First-principles data

Al4PAs2Sb (R3m, rhombohedral), P = 6 GPa | r²SCAN | theoretical bandgap: 0.5 eV
NaAuS (Cmcm, orthorhombic) | r²SCAN0 | theoretical bandgap: 3.9 eV